RhCo11 in Pmm2, (100) plane strained biaxially by +4.5%, remaining dimensions unchanged; MACE-MPA-0 (machine-learned potential); strain energy: 58.02 meV per atom; avg. in-plane stress (+ = tension): 16.54 GPa
corundum-type In2O3 in R-3c, ε_biax = -1% in the (11-20) plane; PBE+D3(BJ); strain energy: 1.870 meV per atom; avg. in-plane stress (+ = tension): -2.299 GPa
CSi7 in Amm2, ε_biax = +2.4% in the (100) plane; MEAM (force field); strain energy: 14.03 meV per atom; avg. in-plane stress (+ = tension): 5.160 GPa
WO3 in Pm-3m, +2% biaxial strain in the (001) plane, other dimensions held; PET-OMAD-S (machine-learned potential); strain energy: 21.10 meV per atom; avg. in-plane stress (+ = tension): 11.61 GPa
FePtNi2 in Pmmm, ε_biax = +1.6% in the (001) plane; EAM (force field); strain energy: 5.587 meV per atom; avg. in-plane stress (+ = tension): 4.776 GPa
CdSnO3 in Pnma, uniaxially strained by +2.25% along [010]; PET-OMat-S+D3(BJ) (machine-learned potential); strain energy: 3.773 meV per atom; uniaxial stress (tension positive): 4.206 GPa
Cd3S2Te in P3m1, ε_biax = -1% in the (0001) plane; LDA; strain energy: 1.782 meV per atom; avg. in-plane stress (+ = tension): -0.955 GPa
stannite Cu2ZnSnSe4, (001) plane strained biaxially by +4.5%, remaining dimensions unchanged; PBE; strain energy: 32.02 meV per atom
Ga5AlP3As3 in Cm, -2% uniaxial strain along [100]; PET-OMat-S (machine-learned potential); strain energy: 2.284 meV per atom; uniaxial stress (tension positive): -1.609 GPa
ordered W0.5Mo0.5 in R3, uniaxially strained by +1% along [1-100]; PET-OMat-S (machine-learned potential); strain energy: 1.258 meV per atom; uniaxial stress (tension positive): 2.429 GPa
Li2AsPS6 in Cm, (100) plane strained biaxially by +3%, remaining dimensions unchanged; r2SCAN; strain energy: 3.854 meV per atom; avg. in-plane stress (+ = tension): 0.941 GPa
A15 V3Ge, ε_biax = -4.5% in the (001) plane; PET-OMat-S (machine-learned potential); strain energy: 46.26 meV per atom; avg. in-plane stress (+ = tension): -14.74 GPa
ScLuO3 in P3m1, -3% uniaxial strain along [1-100], other dimensions held; PBEsol (remark: doubtful); strain energy: 10.30 meV per atom
Zr2NbWC4 in C2/m, uniaxially strained by -1.2% along [100]; PET-OMat-S (machine-learned potential); strain energy: 2.018 meV per atom; uniaxial stress (tension positive): -4.513 GPa
KLaSn2O6 in P4/mmm, ε_biax = -0.8% in the (100) plane; MACE-MPA-0 (machine-learned potential); strain energy: 1.795 meV per atom; avg. in-plane stress (+ = tension): -2.650 GPa
WSiC2 in P63mc, +3% uniaxial strain along [11-20]; CHGNet 0.3.0 (machine-learned potential); strain energy: 4.635 meV per atom; uniaxial stress (tension positive): 4.473 GPa
YIn2AlO6 in R3, +1.6% uniaxial strain along [0001]; MACE-MPA-0+D3(BJ) (machine-learned potential); strain energy: 1.850 meV per atom; uniaxial stress (tension positive): 3.050 GPa
AuAgHg2 in Pmm2, -1.5% biaxial strain in the (001) plane; PBEsol (remark: doubtful); strain energy: 2.752 meV per atom
Ti4CN3 in C2/m, +2.4% biaxial strain in the (001) plane; GFN1-xTB (tight binding); strain energy: 13.87 meV per atom; avg. in-plane stress (+ = tension): 8.917 GPa
ordered Sn0.5Ge0.5Sb2Se4 in Cm, ε_biax = +1.5% in the (010) plane; PET-OMat-S (machine-learned potential); strain energy: 1.763 meV per atom; avg. in-plane stress (+ = tension): 0.145 GPa
Bi3Sb5 in R3m, (0001) plane strained biaxially by +1.5%, remaining dimensions unchanged; MACE-MPA-0+D3(BJ) (machine-learned potential); strain energy: 3.837 meV per atom; avg. in-plane stress (+ = tension): 1.267 GPa
PtNiAl2 in Pmn2_1, uniaxially strained by -4.5% along [010]; PET-MAD-S 1.6 (machine-learned potential); strain energy: 9.999 meV per atom; uniaxial stress (tension positive): -4.646 GPa
PtNi7Ge7Si in Cm, ε_biax = -1.6% in the (001) plane; SevenNet-0 (machine-learned potential); strain energy: 1.789 meV per atom; avg. in-plane stress (+ = tension): -1.223 GPa
MnRhNiSn in F-43m, ε_biax = +1% in the (111) plane; PET-OMat-S (machine-learned potential); strain energy: 2.568 meV per atom; avg. in-plane stress (+ = tension): 2.758 GPa